Calculated properties

Compound  Case  Theory  Remark  Thermochemical threshold at 0 K [eV]
the gas-phase dissociative electron attachment e⁻ + CoCp(NCMe) → Co(NCMe) + Cp⁻  NCMe: acetonitrile  B2GP-PLYP-D3(BJ)//ωB97X-D3(BJ)  not checked against measurements; a ground state's spin is unsure; spin-contaminated  1.46
electron-induced heterolytic cleavage PH2(NiPr2) → PH(NiPr2)⁺ + H⁻ in the gas phase  -  PBE0-D3(BJ)//ωB97X-D3(BJ)  not checked against measurements  8.81
gas-phase dissociative electron attachment e⁻ + P(NH2)(OtBu)2 → P(NH2)(OtBu) + OtBu⁻  -  r2SCAN-D4//ωB97X-D3(BJ)  not checked against measurements  1.89
electron-induced heterolytic dissociation HfCl4(CO) → HfCl4⁻ + CO⁺ in the gas phase  -  CCSD(T)//ωB97X-D3(BJ)  not checked against measurements  13.08
gas-phase dissociative ionization e⁻ + VPhCl3 → VCl3 + Ph⁺ + 2 e⁻  -  B2GP-PLYP-D3(BJ)//ωB97X-D3(BJ)  not checked against measurements  10.73
gas-phase dissociative electron attachment e⁻ + Se(OH)(OtBu) → Se(OtBu) + OH⁻  -  CCSD(T)//ωB97X-D3(BJ)  not checked against measurements  1.11
the gas-phase dissociative ionization e⁻ + CrO2H(NMe2) → CrO2H⁺ (rearranged) + NMe2 + 2 e⁻  -  r2SCAN-D4//ωB97X-D3(BJ)  not checked against measurements; the double hybrid and the other functionals disagree  11.18
the gas-phase dissociative ionization e⁻ + SnCl2(PMe3) → SnCl2 + PMe3⁺ + 2 e⁻  -  CCSD(T)//ωB97X-D3(BJ)  not checked against measurements  8.92